First-principles data

- Ra2YOsO6 (space group Fm-3m, No. 225), cesium incorporated on the radium sublattice, 1 in every 8 substituted: r²SCAN+D3(BJ)-ATM (remark: not the ground state) substitution energy 3.33 eV
- Mg2ScPd (space group Cmcm, No. 63), titanium incorporated on the scandium sublattice, 1 in every 6 substituted: PET-MAD-S 1.6 (machine-learned potential) substitution energy 1.09 eV
- In3Ga4P3As4 (space group Cm, No. 8), selenium incorporated on the phosphorus sublattice (site 2 of 3), 1 in every 9 substituted: HSE (remark: doubtful) substitution energy 0.46 eV
- HfTiTe4 (space group Imma, No. 74), indium incorporated on the hafnium sublattice, 1 in every 4 substituted: GGA-PBEsol substitution energy 2.15 eV
- TaMo3Se8 (space group Pmm2, No. 25), chlorine incorporated on the selenium sublattice (site 3 of 4), 1 in every 16 substituted: SevenNet-l3i5 (machine-learned potential) (remark: doubtful: it includes the strain energy of another functional's geometry) substitution energy 0.20 eV
- CaHfGeO5 (space group C2/c, No. 15), fluorine incorporated on the oxygen sublattice (site 1 of 3), 1 in every 20 substituted: SevenNet-0 (machine-learned potential) substitution energy 0.09 eV
- A15 triniobium aluminide, copper incorporated on the niobium sublattice, 1 in every 24 substituted: r²SCAN+SOC substitution energy 0.30 eV
- A15 Mo3Al (space group Pm-3n), Li substituting for Mo, 1 in 24: HSE substitution energy 2.27 eV
- ε-Fe5Al8, cobalt incorporated on the iron sublattice (12-fold site), 1 in every 10 substituted: GGA-PBEsol substitution energy -0.13 eV
- Cu2GeS3 (space group Imm2), Pb substituting for Cu, 1 in 10: GGA-PBEsol substitution energy 1.19 eV
- Y4CS3 (space group I4/mmm, No. 139), selenium incorporated on the sulfur sublattice (site 1 of 2), 1 in every 12 substituted: HSE (remark: doubtful: it includes the strain energy of another functional's geometry) substitution energy 0.59 eV
- WMoSi3C5 (space group R3m, No. 160), germanium incorporated on the carbon sublattice (next to 1 Mo and 3 Si), 1 in every 20 substituted: PET-OMat-S (machine-learned potential) substitution energy 2.48 eV
- SrZn2P2 (space group I4/mmm, No. 139), copper incorporated on the zinc sublattice, 1 in every 10 substituted: r²SCAN substitution energy 0.57 eV
- Cd3Hg4Te7 (space group Cm, No. 8), antimony incorporated on the mercury sublattice (site 2 of 4), 1 in every 8 substituted: mBEEF (remark: doubtful: it includes the strain energy of another functional's geometry) substitution energy 1.72 eV
- Ti3AuH3 (space group Pm-3n, No. 223), molybdenum incorporated on the titanium sublattice, 1 in every 12 substituted: WC (remark: doubtful: it includes the strain energy of another functional's geometry) substitution energy 1.23 eV
- InGeGaTe3 (space group P3m1), Zn substituting for Ga, 1 in 4: GGA-PBEsol (remark: doubtful) substitution energy 0.10 eV
- chromium gallium carbide MAX phase, oxygen incorporated on the carbon sublattice, 1 in every 8 substituted: r²SCAN (remark: doubtful: the cells may be in different spin or electronic states, so their differences needn't come from the stated change) substitution energy -3.67 eV
- MgTaNi2 (space group P4/mmm), Zr substituting for Ta, 1 in 8: PET-MAD-S 1.6 (machine-learned potential) substitution energy -0.34 eV
- In3AlP3As (space group R3m, No. 160), germanium incorporated on the arsenic sublattice (next to 4 In), 1 in every 6 substituted: r²SCAN+D3(BJ) substitution energy 1.46 eV
- SrAgAl6 (space group P4/mmm, No. 123), copper incorporated on the silver sublattice, 1 in every 4 substituted: mBEEF (remark: doubtful: it includes the strain energy of another functional's geometry) substitution energy -0.24 eV
- Bi8Te3 (space group C2/m, No. 12), tin incorporated on the bismuth sublattice (site 4 of 4), 1 in every 24 substituted: rVV10 (remark: doubtful) substitution energy 0.36 eV
- RbSb (space group P21/c, No. 14), bismuth incorporated on the antimony sublattice (8-fold site), 1 in every 16 substituted: LDA (remark: doubtful: it includes the strain energy of another functional's geometry) substitution energy 0.15 eV
- TaWGe (space group P31m), Zr substituting for Ta, 1 in 9: r²SCAN+SOC substitution energy -0.75 eV
- delafossite LaCuO2, platinum incorporated on the copper sublattice, 1 in every 8 substituted: GGA-PBEsol substitution energy 1.65 eV